DFT results

EuDyCuS3 (Pnma) by r²SCAN => largest sphere-integrated spin magnetic moment (Dy 4f moments omitted) 6.83 μB, energy difference E_non-AM − E_AM between the most stable non-altermagnetic and altermagnetic orders -0.4 meV per magnetic atom